titanium iron phosphide TiFeP (P-62m), S-on-P substitution (next to 3 Fe and 6 Ti), 1 in 9; PET-OMat-S (machine-learned potential); substitution energy: 0.68 eV
ordered BaMg1.5Zn0.5 (R-3m), Cd-on-Mg substitution, 1 in 12; hybrid DFT (HSE06) (remark: doubtful: it includes the strain energy of another functional's geometry); substitution energy: -0.38 eV
hP12-WB2 (P63/mmc), Co substituting for W, 1 in 16; PET-OMat-S (machine-learned potential); substitution energy: 0.86 eV
Ca4OCl6 (P63mc), N substituting for O, 1 in 4; DFT (PBEsol); substitution energy: 6.03 eV
Sr3GeO (Imma), Bi substituting for Ge, 1 in 8; SCAN+rVV10 (remark: doubtful: it includes the strain energy of another functional's geometry); substitution energy: -0.51 eV
ordered SnS0.5Te0.5 (Pmc21), Cl-on-Te substitution, 1 in 8; hybrid DFT (HSE06); substitution energy: -0.09 eV
Heusler FeCo2Ge (Fm-3m), Mg-on-Co substitution, 1 in 16; SevenNet-l3i5 (machine-learned potential); substitution energy: 0.94 eV
Y8PtGe3Te4 (R-3m), Lu-on-Y substitution (next to 3 Ge and 3 Te), 1 in 16; PET-OMAD-S (machine-learned potential); substitution energy: 0.64 eV
intermetallic Mg4CuGa (I422), Ag-on-Mg substitution, 1 in 16; hybrid DFT (HSE06) (remark: doubtful: it includes the strain energy of another functional's geometry); substitution energy: 0.04 eV
cadmium indium selenide CdIn2Se4 (Fmm2), Pb-on-In substitution (site 2 of 2), 1 in 8; PET-MAD-S 1.6 (machine-learned potential); substitution energy: 1.46 eV
Sr3In11 (C2/m), K substituting for Sr (12-fold site), 1 in 6; DFT (r2SCAN) (remark: doubtful: it includes the strain energy of another functional's geometry); substitution energy: 0.99 eV
intermetallic Sc5Ni2Sn (Fmmm), Pd-on-Ni substitution, 1 in 8; MACE-MPA-0 (machine-learned potential); substitution energy: -0.77 eV
calcium cobalt phosphide CaCo2P2 (P3221), Cu-on-Co substitution (site 2 of 2), 1 in 12; hybrid DFT (HSE06) (remark: doubtful: it includes the strain energy of another functional's geometry); substitution energy: 1.45 eV
vanadium nickel selenide VNi3Se4 (P-43m), Ta-on-vanadium substitution, 1 in 4; r²SCAN+rVV10; substitution energy: 0.25 eV
intermetallic BaSrPt (F-43m), Pd-on-Pt substitution, 1 in 8; PET-OMat-S (machine-learned potential); substitution energy: 0.66 eV
β-Sr2SiO4 (P21/c), Rh substituting for Sr (17-fold site), 1 in 8; DFT (r2SCAN); substitution energy: 7.95 eV